Computed values

r²SCAN on r²SCAN+rVV10 geometries run on β-Si3N4(0001) slab terminated by 6.0 NH2 and 6.0 NH per square nanometer of surface, N atom (in BCl2H5HfN3; bonded to 2 H, B and Hf) of the adsorbed product of the step Hf-N-H* + BCl3 → Hf-N-BCl2* + HCl (earlier: HfCl4 binds at N-H and loses Cl as HCl, then NH3 replaces the grafted group's Cl with NH2, releasing HCl (three times)), coverage 0.67 × 10¹⁴ cm⁻² (remark: the product may have lower forms) finished: ground-state QTAIM charge of N = -1.55 e, N Bader charge (core-hole state, incl. hole charge) = -1.42 e, Bader electrons gained by the adsorbate upon core-hole creation (overestimates the charge transfer) = 0.18
r²SCAN+rVV10 run on EtSH adsorbed on bare hexagonal La2O3(0001), coverage 0.83 per nm², reacted: split into C2H5S (on La) and H (on O), 1 S-H bond opened (remark: not checked against measurements; other products may be lower) finished: reactive chemisorption energy, gas-phase reference (negative = exothermic) = -1.29 eV
r²SCAN+rVV10 run on W(110) bearing 3.5 terrace F per nm², etch step *WO + *F → WOF(g) (the W is an adatom, and takes F from the terrace), A = 1.13 nm² per surface cell (remark: the open-shell product is less sure) finished: ZPE correction to ΔEr to the separated products = -0.05 eV
r²SCAN run on low-density amorphous InGaZnO4 (5.24 g/cm³), O atom (neighbours Ga at 1.79 Å (which has 4 O), In at 2.10 Å (5 O), In at 2.21 Å (5 O); 2.0 Å from the defect) at an O vacancy holding one H (charge -1; as H on metal; the missing O was bonded to 1 In, 1 Ga and 1 Zn; nearest metals Ga at 1.8 Å, Zn at 2.1 Å, In at 2.3 Å, Zn at 2.9 Å and Zn at 3.2 Å) (remark: such values missed their lab check; a learned potential made the glass; it may ionize in a larger cell; metals trap two of the electrons, and in HSE06 such forms are almost never as stable as charge +1) finished: C_Q(¹⁷O) = 5.47 MHz, ηQ = 0.64